First-principles data

AgAlAu$_{5}$Sn (space group R3m, rhombohedral); PET-OMat-S (machine-learned potential); volume 18.6 Å³ per atom
ordered Sn$_{0.5}$Ge$_{0.5}$S$_{0.25}$Se$_{0.5}$Te$_{0.25}$ (space group Pm, monoclinic), external pressure of 1.5 GPa; rev-vdW-DF2; volume 25.1 Å³ per atom